Simulation summary

Within r2SCAN-D4//ωB97X-D3(BJ), the gas-phase dissociative ionization e⁻ + nBu → 1-C4H8 + H⁺ + 2 e⁻ (parent molecule: butyl radical) (remark: not checked against measurements) is found to have a thermochemical threshold energy at 0 K of 15.21 eV.

the gas-phase dissociative ionization e⁻ + TaCl4(OAc) → TaCl3(OAc)⁺ + Cl + 2 e⁻ was studied in ωB97M-V//ωB97X-D3(BJ) (remark: not checked against measurements), where its thermochemical threshold energy at 0 K equals 10.59 eV.

the gas-phase ion-pair formation e⁻ + AsCl2(NEtMe) → AsCl2⁻ + NEtMe⁺ (rearranged) + e⁻ was studied in CCSD(T)//ωB97X-D3(BJ) (remark: not checked against measurements; a ground state's spin is unsure), where its thermochemical threshold energy at 0 K equals 6.07 eV.

Within r2SCAN-D4//ωB97X-D3(BJ), the gas-phase dissociative ionization e⁻ + WH2F → WH2 + F⁺ + 2 e⁻ (remark: not checked against measurements) is found to have a thermochemical threshold energy at 0 K of 23.38 eV.

electron-impact dissociative attachment of ScOF gas forming ScO and F⁻ was studied in ωB97M-V//ωB97X-D3(BJ) (remark: not checked against measurements), where its thermochemical threshold energy at 0 K equals 2.76 eV.

the gas-phase dissociative ionization e⁻ + YCl3(CO) → YCl2(CO)⁺ + Cl + 2 e⁻ was studied in CCSD(T)//ωB97X-D3(BJ) (remark: not checked against measurements), where its thermochemical threshold energy at 0 K equals 11.64 eV.

gas-phase dissociative attachment (e + NBr2 → Br + NBr⁻, anion made up of weakly associated fragments) was studied in ωB97M-V//ωB97X-D3(BJ) (remark: not checked against measurements), where its thermochemical threshold energy at 0 K equals 0.24 eV.

the gas-phase ion-pair formation e⁻ + SiH2ClBr → SiHClBr⁺ + H⁻ + e⁻ was studied in CCSD(T)//ωB97X-D3(BJ) (remark: not checked against measurements), where its thermochemical threshold energy at 0 K equals 10.84 eV.

Within r2SCAN-D4//ωB97X-D3(BJ), the gas-phase dissociative electron attachment e⁻ + GeMe2F2 → GeMe2F⁻ + F (remark: not checked against measurements) is found to have a thermochemical threshold energy at 0 K of 4.01 eV.

the gas-phase dissociative electron attachment e⁻ + Y(EtCp) → Y + EtCp⁻ was studied in r2SCAN-D4//ωB97X-D3(BJ) (remark: not checked against measurements; a ground state's spin is unsure; an atom's spin-orbit lowering may be too small), where its thermochemical threshold energy at 0 K equals 2.05 eV.

Within PBE0-D3(BJ)//ωB97X-D3(BJ), the gas-phase dissociative ionization e⁻ + AuCl(PMe3) → Au(PMe3)⁺ + Cl + 2 e⁻ (remark: not checked against measurements) is found to have a thermochemical threshold energy at 0 K of 10.21 eV.

the gas-phase dissociative ionization e⁻ + SnH2(NCMe) → SnH2⁺ (as loosely held pieces) + MeCN + 2 e⁻ (NCMe: acetonitrile) was studied in CCSD(T)//ωB97X-D3(BJ) (remark: not checked against measurements), where its thermochemical threshold energy at 0 K equals 8.32 eV.